{"formula": "Mg2Si", "sg": "P4/nmm", "xc": "BLYP", "average DOS within approximately ±0.2 eV of the Fermi level [states/eV per atom]": 0.272}
{"formula": "AuV4C2S", "sg": "P-6m2", "xc": "DFT-r2SCAN", "average DOS within approximately ±0.2 eV of the Fermi level [states/eV per atom]": 0.670}
{"formula": "CaYPd4Al2", "sg": "P-6m2", "case": "(11-20) surface, 10.8 Å film", "xc": "DFT-r2SCAN", "average DOS within approximately ±0.2 eV of the Fermi level [states/eV per atom]": 0.511}
{"formula": "In4Rh2Ir(10-11) slab", "sg": "R-3m", "case": "thickness t = 7.7 Å", "xc": "DFT-HSE06", "average DOS within approximately ±0.2 eV of the Fermi level [states/eV per atom]": 0.447}
{"formula": "Zr2Ni2In", "sg": "Cmmm", "case": "(110) surface, 3.8 Å film", "xc": "DFT-r2SCAN", "remark": "doubtful", "average DOS within approximately ±0.2 eV of the Fermi level [states/eV per atom]": 1.283}
{"formula": "Mg2Pd2Ga3", "sg": "C2/m", "case": "(001) surface, 6.2 Å film", "xc": "r2SCAN+SOC", "average DOS within approximately ±0.2 eV of the Fermi level [states/eV per atom]": 0.832}
{"formula": "Ti2Nb3Ru5", "sg": "C2/m", "case": "(100) surface, 12.9 Å film", "xc": "DFT-HSE06", "average DOS within approximately ±0.2 eV of the Fermi level [states/eV per atom]": 0.520}
{"formula": "Ru3GeSi2(110) slab", "sg": "P4/mmm", "case": "thickness t = 8.3 Å", "xc": "DFT-PBEsol", "average DOS within approximately ±0.2 eV of the Fermi level [states/eV per atom]": 0.537}
{"formula": "Ga2Ni4Y2Sr(001) slab", "sg": "C2/m", "case": "thickness t = 7.8 Å", "xc": "DFT-PBEsol", "remark": "doubtful", "average DOS within approximately ±0.2 eV of the Fermi level [states/eV per atom]": 0.643}
{"formula": "SnLa5Te4(110) slab", "sg": "I4/m", "case": "thickness t = 14.4 Å", "xc": "r2SCAN+SOC", "average DOS within approximately ±0.2 eV of the Fermi level [states/eV per atom]": 0.567}
{"formula": "CoSn8", "sg": "P-62m", "xc": "DFT-HSE06", "average DOS within approximately ±0.2 eV of the Fermi level [states/eV per atom]": 0.434}
{"formula": "In2ZnZr3(110) slab", "sg": "P4/mmm", "case": "thickness t = 6.5 Å", "xc": "HISS", "average DOS within approximately ±0.2 eV of the Fermi level [states/eV per atom]": 0.703}